Simulation summary

crystal & case & theory & remark & log10 of the attempt frequency for reaction from the adsorbed state in s⁻¹ at 250 °C & log k (base 10, k in s⁻¹) for the surface reaction from the adsorbed state at 250 °C \\
\hline
OH-terminated amorphous Al2O3 (7.2 OH nm⁻²) & reaction SiMe(NMe2)3 → SiMe(NMe2)2* + NMe2* (SiMe(NMe2)3 = tris(dimethylamino)(methyl)silane), 1.11 nm² cell, gas at 10 Pa & transition-state theory on r²SCAN+rVV10 & this method missed its lab check on sticking probabilities; a lower path may exist; one patch of a glass that a learned potential made; the slab has a lower form; with estimated vibrations & 11.7 & -4.4 \\